| Compound | Space group | System | Functional | Result |
|---|---|---|---|---|
| LaTi7Ni4 | Cm | dopants on nearby sites | SevenNet-l3i5 (machine-learned potential) | interaction energy of the pair (negative for attraction) -0.315 eV |
| TaMoN2 | P-6m2 | - | PET-OMAD-S (machine-learned potential) | shear modulus (Hill average) 203.6 GPa; Young's modulus (Hill average) 507.9 GPa; elastic constant C11 525.0 GPa; elastic constant C12 212.9 GPa; elastic constant C13 212.2 GPa; elastic constant C33 716.4 GPa |
| W3Mo2S7Se3 | Cm | - | HSE06+D3(BJ) | computed band gap 1.44 eV |
| Na2BaSrB2O6 | Cm | - | WC | formation energy -2.75 eV/atom |